DFT results

When the reactant adduct in the vapor-phase ligand-exchange step ZrH2Cl2 + AlH3 → ZrH3Cl + AlH2Cl (singlet state) is calculated with ωB97X-D3(BJ), the d(Zr–Cl) for the bond broken by the reaction is 2.34 angstrom, the Mayer bond order for the zirconium–chlorine bond that undergoes cleavage in the reaction is 1.10, the d(Al–H) for the bond broken by the reaction is 1.70 angstrom, the Mayer bond order for the aluminum–hydrogen bond that undergoes cleavage in the reaction is 0.55, the d(Zr–H) for the bond formed by the reaction is 2.03 angstrom and the Mayer bond order of the new Zr–H bond made by the reaction is 0.41.